Na2ScInBr6 (R3) by PBEsol => energy of formation -1.55 eV/atom
ordered GeS0.25Te0.75 (R-3m) by LDA => energy of formation -0.11 eV/atom
Y2TiRh3 (P4/mmm) by LDA => energy of formation -0.76 eV/atom
Nb2PdPt5 (C222) by RPA@r2SCAN => energy of formation -0.68 eV/atom
CdPSeS2 (C2/m) by r2SCAN+D3(BJ) => energy of formation -0.54 eV/atom
AuLiCu2 (P4/mmm) by LAK => energy of formation -0.17 eV/atom
TiGe (P63/mmc) by RPA@r2SCAN => energy of formation -0.49 eV/atom
ordered TaAs0.25P1.75 (P1) by GAM => energy of formation -0.33 eV/atom